Computed values

crystal & symmetry & case & theory & remark & result \\
\hline
Ti₇Sn & I4/mmm, tetragonal & - & r2SCAN & doubtful & bulk modulus B 108 GPa \\
Cu₄In₂SnSb & Pm, monoclinic & - & mBEEF & - & density of states within about 0.2 eV of the Fermi energy 0.325 states/eV per atom \\
HfCl₄ & P2/c, monoclinic & -1% biaxial strain in the (001) plane & LDA & - & calculated minimum direct band gap 3.679 eV \\
Au2ZnSiSeTe3 & P1 & - & r2SCAN & - & electron band mass 0.30 m_0 \\
Sn2As2Se5 & P-3m1 & - & rev-vdW-DF2 & - & mean atomic volume 24.8 Å³ per atom \\
TiFeNi2 & I4/mmm & - & optB86b-vdW & - & mean atomic volume 11.7 Å³ per atom \\
LuMn₂Sn₂ & I4/mmm, tetragonal & - & vdW-DF2 & not the ground state & density of states within about 0.2 eV of the Fermi energy 0.934 states/eV per atom; spin polarisation of the electronic states near the Fermi level -42.37 %; maximum site-projected spin moment 3.519 μ_B \\
ZrRh₂Cu & I4/mmm, tetragonal & - & PBEsol & - & density of states within about 0.2 eV of the Fermi energy 0.915 states/eV per atom; average Fermi velocity 2.579 10⁵ m/s \\